Computed values

We ran HSE06 on a neutral missing potassium atom in RbKPdBr4 (Pmmm, No. 47) (28-atom cell) and found that its computed maximum gap around the Fermi energy is 2.267 eV, its computed electronic gap between occupied and empty levels is 0.020 eV, its M_tot per cell is 1 Bohr magnetons and its maximum spin magnetic moment on a single atom is 0.107 Bohr magnetons.
We ran PBEsol on a neutral missing palladium atom (site 2 of 2) in Sc5RuPd4 (P4/mmm, No. 123) (40-atom cell) and found that its electronic density of states near the Fermi level (within about 0.4 eV) is 0.634 states/eV per atom.
We ran r2SCAN+rVV10 on Ti substituting for Sc in a sheet of ScPS4 (1 in 6) and found that its electron affinity χ is 4.6 eV.
When Au substituting for Co (6-fold site) in Hf4Co7Si6 (Im-3m) (1 in 14) is calculated with LDA (remark: doubtful: it includes the strain energy of another functional's geometry), the substitution energy is 1.3 eV.
We ran WC on La4AgAuSi4 (Cm, No. 8) and found that its formation energy from the elements is -0.7 eV per atom.
We ran r²SCAN on the (110) surface of Sc2PdAg (P4/mmm) (14.1 Å film) and found that its surface energy σ is 1.2 J/m2.
When tantalum incorporated on the molybdenum sublattice (site 1 of 3) in Mo3VS3Te5 (P1, No. 1) (1 in 6) is calculated with r2SCAN+rVV10, the substitution energy is -0.8 eV.
When Zr5CSb3 (P6_3/mcm, No. 193) is calculated with HSE06, the electronic density of states near the Fermi level (within about 0.4 eV) is 0.456 states/eV per atom.
We ran LDA on MgZrPtPd (F-43m, No. 216) (remark: doubtful: it includes the strain energy of another functional's geometry) and found that its formation energy from the elements is -0.9 eV per atom.
When cadmium incorporated on the aluminum sublattice (6-fold site) in Ba3Mg2Al7 (R-3m, No. 166) (1 in 28) is calculated with r2SCAN+SOC, the electronic density of states near the Fermi level (within about 0.4 eV) is 0.434 states/eV per atom.
We ran LDA on Ti3VPdSi3 (Pm) and found that its electronic density of states near the Fermi level (within about 0.4 eV) is 0.917 states/eV per atom.
We ran PBEsol on Hf3Rh2PdAl3 (P-62m, No. 189) and found that its electronic density of states near the Fermi level (within about 0.2 eV) is 0.469 states/eV per atom.
When a neutral tin-on-silicon antisite defect (site 1 of 3) in Sn4Si3Ge5 (P3m1, No. 156) (36-atom cell) is calculated with MS1, the computed electronic gap between occupied and empty levels is 0.000 eV.
When a neutral lanthanum-on-indium antisite defect in La6In2O (Fm-3m, No. 225) (36-atom cell) is calculated with r2SCAN+SOC, the electronic density of states near the Fermi level (within about 0.4 eV) is 1.105 states/eV per atom.
We ran LDA on the (10-10) surface of MnAl5 (P-62m) (16.2 Å film) (remark: doubtful: it includes the strain energy of another functional's geometry) and found that its surface energy σ is 1.5 J/m2.
When the neutral hafnium self-interstitial in Cs2Li2HfSe4 (C222, No. 21) (36-atom cell, from the pure elements) is calculated with HSE06, the E_f is 2.1 eV.
We ran HSE06 on Mo substituting for Sb in KB2SbO6 (R-3) (1 in 4) and found that its a-axis lattice constant is 4.924 Å, its lattice parameter c is 18.17 Å, its ⟨dNN⟩ (dopant site, 6-fold coordination) is 1.943 Å and its relative variation of the volume per atom is 0.163 %.
We ran r²SCAN on ordered Ta0.2Nb0.8Mn(101) (P4/mmm, No. 123) (8.9 Å film) and found that its electronic density of states near the Fermi level (within about 0.2 eV) is 0.650 states/eV per atom.
We ran PBEsol on iron incorporated on the platinum sublattice in Pt2B (P6_3/mmc, No. 194) (1 in 16) and found that its substitution energy is 0.5 eV.
We ran rMS-RPBEl on the (110) surface of Ti3Ir (Fm-3m) (4.4 Å film) (remark: doubtful: it includes the strain energy of another functional's geometry) and found that its surface energy σ is 2.0 J/m2.
When Cs2SiH6(110) (Fm-3m, No. 225) (8.9 Å film) is calculated with HISS+SOC, the electron affinity χ is 1.6 eV.
We ran r2SCAN+D3(BJ)-ATM on Ti4GaC2S(11-20) (P-6m2, No. 187) (6.2 Å film) and found that its surface energy σ is 2.6 J/m2.
When a neutral missing yttrium atom in Y2MnNiO6 (C2/m, No. 12) (40-atom cell) is calculated with r²SCAN, the M_tot per cell is 17 Bohr magnetons and the maximum spin magnetic moment on a single atom is 2.799 Bohr magnetons.
When KNa2AsI6 (R3) is calculated with HSE06, the computed maximum gap around the Fermi energy is 3.378 eV and the computed electronic gap between occupied and empty levels is 3.378 eV.
When YRuSb2 (P4/nmm) is calculated with r2SCAN+SOC, the formation energy from the elements is -0.7 eV per atom.
When Sb substituting for S (site 1 of 2) in SnS (P4/m) (1 in 16) is calculated with rVV10, the substitution energy is 1.8 eV.
When Hf4TiC5 (I4/m) is calculated with r²SCAN, the electronic density of states near the Fermi level (within about 0.2 eV) is 0.118 states/eV per atom.
We ran HSE06 on BeAs2(001) (P2_1/c, No. 14) (11.0 Å film) and found that its electron affinity χ is 4.7 eV.
We ran MS-PBEl on ordered Sr0.5Ca0.5Pt3Ga2 (P6/mmm, No. 191) and found that its computed energy gap is 0.0 eV.
We ran r²SCAN on the (100) surface of NbWB (Cmcm) (9.7 Å film) and found that its E_vac − EF is 4.2 eV.
When MgY8S4(101) (I4/m, No. 87) (7.3 Å film) is calculated with LDA (remark: doubtful: it includes the strain energy of another functional's geometry), the surface energy σ is 1.4 J/m2.
We ran HSE06 on FrYO2(11-20) (P6_3/mmc, No. 194) (5.3 Å film) and found that its surface energy σ is 0.7 J/m2.